First-principles data

[r2SCAN+rVV10] Tl5Ag3(P2S6)2 in C2/c: thallium 6s occupation number per atom = 1.9, occupied Tl 6s band centre relative to the VBM = -4.27 eV, thallium 6p occupation number per atom = 0.9, silver 4d occupation number per atom = 9.8, occupied Ag 4d band centre relative to the VBM = -3.31 eV, phosphorus 3p occupation number per atom = 2.9
[r2SCAN+rVV10] Tl2PtAs2S6 in P-3: thallium 6s occupation number per atom = 1.9, occupied Tl 6s band centre relative to the VBM = -4.32 eV, thallium 6p occupation number per atom = 1.0, platinum 5d occupation number per atom = 8.3, occupied Pt 5d band centre relative to the VBM = -4.28 eV, arsenic 4s occupation number per atom = 1.7